Simulation summary

[PBE] NaMnSi2O6 [C2/c]: density = 3.48 g/cm³, energy above competing phases = 18 meV/atom, cohesive energy = 5.64 eV/atom; vs experiment: density = 3.61 g/cm³ (namansilite (pyroxene))
[r2SCAN+U] monoclinic K3Mn2SbO6 [No. 12]: density = 4.46 g/cm³